Calculated properties

r2SCAN meta-GGA run on barium zinc aluminum silicide (Ba6Zn5Al2Si7) (P3m1) finished: formation energy = -0.37 eV per atom
r2SCAN meta-GGA run on Co3Se4O10Cl2 (C2/m) finished: formation energy = -0.92 eV per atom
GGA-PBEsol run on lanthanum ruthenium phosphide (LaRuP) (P63/mmc) finished: net magnetic moment = 0.00 μB per atom
r2SCAN meta-GGA run on LiSrSF (P4/nmm) finished: density = 3.46 g/cm³, energy above competing phases = 41 meV/atom, cohesive energy = 4.58 eV/atom
r2SCAN+rVV10 run on barium niobium telluride (Ba2NbTe4) (P21/m) finished: volume = 38.4 Å³ per atom
HSE06 hybrid DFT run on Rb2Pt3S4 (Fmmm) finished: formation energy = -0.88 eV per atom
HSE06 hybrid DFT run on H4POCl (P1) finished: calculated least direct gap = 5.46 eV
r2SCAN meta-GGA run on copper iron chloride (CuFeCl4) (P-42c) finished: largest altermagnetic splitting = 0.20 eV, mean altermagnetic splitting = 0.041 eV, lead of the best altermagnetic order over the best other = 0.4 meV per magnetic atom
r2SCAN meta-GGA run on Na3MoO3F3 (R3) finished: calculated least direct gap = 4.61 eV
r2SCAN meta-GGA run on TlAg2BS3 (Pmmn) finished: density = 5.71 g/cm³, energy above competing phases = 23 meV/atom, cohesive energy = 3.61 eV/atom
r2SCAN meta-GGA run on sodium lead gadolinium chloride (NaPbGdCl6) (P-1) finished: formation energy = -2.08 eV per atom
GGA-PBE run on Ti-Rh compound Ti2Rh (I4/mmm) finished: net magnetic moment = 0.00 μB per atom
r2SCAN+U+rVV10 run on manganese tungsten oxide (Mn2WO6) (P6322) finished: formation energy = -2.03 eV per atom
r2SCAN+rVV10 run on WOCl3 (Imm2) finished: density = 4.54 g/cm³, energy above competing phases = 6 meV/atom, cohesive energy = 4.51 eV/atom
HSEsol run on cesium platinum arsenide (Cs2PtAs2) (Cmcm) finished: formation energy = -0.63 eV per atom
r2SCAN+rVV10 run on VP2O7 (Fdd2) finished: largest altermagnetic splitting = 0.00 eV, mean altermagnetic splitting = 0.001 eV, lead of the best altermagnetic order over the best other = 0.3 meV per magnetic atom